Simulation summary

transition-state theory on optB88-vdW//r²SCAN+rVV10 run on bare TiN(100), reaction [C4H12NSi]* + Mo(NMe2)4 → NMe2* + [C4H12NSi]Mo(NMe2)3* (Mo(NMe2)4 = tetrakis(dimethylamido)molybdenum) at a full inhibitor layer of bis(dimethylamino)dimethylsilane (bound by SiMe2(NMe2)2 → SiC4H12N* + C2H6N*; 1.1 per nm²), less one molecule per cell,, 1.78 nm² cell, gas at 10 Pa (remark: not checked against measurements; from a constrained structure, not a true saddle; with estimated vibrations) finished: common logarithm of the forward reaction rate coefficient (per second, from the adsorbed state) at 250 °C = -44.3
transition-state theory on HSE06-D3(BJ)//r²SCAN+rVV10 run on a-Ta₂O₅ with an OH site density of 4.7 sites/nm², reaction Ru(EtCp)2 → Ru(EtCp)* + EtCp* (Ru(EtCp)2 = bis(ethylcyclopentadienyl)ruthenium), 1.27 nm² cell, gas at 10 Pa (remark: r2SCAN+rVV10 missed its lab check on sticking probabilities; a lower path may exist; one patch of a glass that a learned potential made; the slab has a lower form; with estimated vibrations) finished: common logarithm of the forward reaction rate coefficient (per second, from the adsorbed state) at 250 °C = -19.2
transition-state theory on optB88-vdW//r²SCAN+rVV10 run on bare Ru(0001) surface, reaction Hf(OtBu)4 → C16H35HfO4* + H* (by C-H scission; Hf(OtBu)4 = tetrakis(tert-butoxo)hafnium) at a full inhibitor layer of acetylacetone (enol) (bound by Hacac → C5H7O2* + ½ H2; 2.5 per nm²), less one molecule per cell,, 1.57 nm² cell, gas at 10 Pa (remark: not checked against measurements; with estimated vibrations) finished: common logarithm of the forward reaction rate coefficient (per second, from the adsorbed state) at 250 °C = 2.1
transition-state theory on optB88-vdW//r²SCAN+rVV10 run on dehydrated surface of amorphous SiO₂ bearing strained, exposed Si centers and 1.4 free OH groups per square nanometer, reaction O-H* + RuO4 → O-RuO3(OH)*, 1.45 nm² cell, gas at 10 Pa (remark: r2SCAN+rVV10 missed its lab check on sticking probabilities; one patch of a glass that a learned potential made; the slab has a lower form; with estimated vibrations) finished: common logarithm of the forward reaction rate coefficient (per second, from the adsorbed state) at 250 °C = -0.4
transition-state theory on optB88-vdW//r²SCAN+rVV10 run on a-TiO₂ with an OH site density of 4.1 sites/nm², reaction Ru(tmm)(CO)3 → Ru(tmm)(CO)2* + CO (Ru(tmm)(CO)3 = tricarbonyl(trimethylenemethane)ruthenium) at a full inhibitor layer of pyridine (bound by pyridine + H* → C5H6N*; 1.4 per nm²), less one molecule per cell,, 1.46 nm² cell, gas at 10 Pa (remark: not checked against measurements; an unconfirmed saddle; one patch of a glass that a learned potential made; with estimated vibrations) finished: common logarithm of the forward reaction rate coefficient (per second, from the adsorbed state) at 250 °C = -3.4
transition-state theory on rev-vdW-DF2//r²SCAN+rVV10 run on a-Si₃N₄ surface bearing 4.3 NH₂ groups and 4.3 NH groups per nm², reaction [C5H7O2]* + HfCl4 → Cl* + [C5H7O2]HfCl3 at a full inhibitor layer of acetylacetone (enol) (bound by Hacac + NH2* → C5H7O2* + NH3; 3.4 per nm²), 1.16 nm² cell, gas at 10 Pa (remark: not checked against measurements; its edge-sharing tetrahedra may be unusually reactive; one patch of a glass that a learned potential made; the slab has a lower form; with estimated vibrations) finished: common logarithm of the forward reaction rate coefficient (per second, from the adsorbed state) at 250 °C = -17.5
transition-state theory on HSE06-D3(BJ)//r²SCAN+rVV10 run on a-InGaZnO₄ with an OH site density of 6.9 sites/nm², reaction O-[C3H9Si]* + MoO2Cl2 → O-MoO2Cl* + [C3H9Si]Cl at a full inhibitor layer of (dimethylamino)trimethylsilane (bound by SiMe3(NMe2) + H* → SiC3H9* + C2H7N; 3.4 per nm²), less one molecule per cell,, 1.16 nm² cell, gas at 10 Pa (remark: not checked against measurements; an unconfirmed saddle; one patch of a glass that a learned potential made; other bonds change too; the slab has a lower form; with estimated vibrations) finished: common logarithm of the forward reaction rate coefficient (per second, from the adsorbed state) at 400 °C = -2.7
transition-state theory on optB88-vdW//r²SCAN+rVV10 run on a-HfO₂ with an OH site density of 6.7 sites/nm², reaction O-H* + Hf(MeCp)2Me2 → O-Hf(MeCp)Me2* + MeCpH (Hf(MeCp)2Me2 = dimethylbis(methylcyclopentadienyl)hafnium) at a full inhibitor layer of (dimethylamino)trimethylsilane (bound by SiMe3(NMe2) + H* → SiC3H9* + C2H7N; 2.5 per nm²), 1.19 nm² cell, gas at 10 Pa (remark: not checked against measurements; from a constrained structure, not a true saddle; one patch of a glass that a learned potential made; with estimated vibrations) finished: common logarithm of the forward reaction rate coefficient (per second, from the adsorbed state) at 250 °C = -24.0